DFT results

With v2-sregTM, we obtain for AlMnSi (P4/nmm) a density of states within about 0.2 eV of the Fermi level of 0.334 states/eV per atom, a spin polarisation near the Fermi level of -49.06 % and a largest spin moment on one atom of 1.715 μB.

With HSE06+D3(BJ), we obtain for a freestanding sheet of Co2AsTe2 (P63/mmc) (number of layers: 2) a density of states within about 0.2 eV of the Fermi level of 0.172 states/eV per atom.

Calculations on the (001) surface of V2CuGa (P21/m) (8.3 Å film) with GGA-PBEsol yield a density of states within about 0.2 eV of the Fermi level of 0.794 states/eV per atom.

With WC, we obtain for a (010)-oriented surface of Al2Cu2Ni (Cm) (5.3-Å-thick slab) (remark: doubtful) a density of states within about 0.2 eV of the Fermi level of 0.373 states/eV per atom.

With r²SCAN, we obtain for TaCrC2 (P4/mmm) a density of states within about 0.2 eV of the Fermi level of 0.238 states/eV per atom, a mean Fermi velocity of 5.526 10⁵ m/s, a spin polarisation near the Fermi level of 28.51 % and a largest spin moment on one atom of 2.390 μB.

With r2SCAN+rVV10, we obtain for InCo2Ti2 (P4/mbm) a density of states within about 0.2 eV of the Fermi level of 0.738 states/eV per atom.

Calculations on the (110) surface of Sc4Zr5 (I4/mmm) (6.7 Å film) with HSE yield a density of states within about 0.2 eV of the Fermi level of 1.365 states/eV per atom.

With OFR2, we obtain for PdPt4Ti5 (P4/mmm) a density of states within about 0.2 eV of the Fermi level of 1.067 states/eV per atom.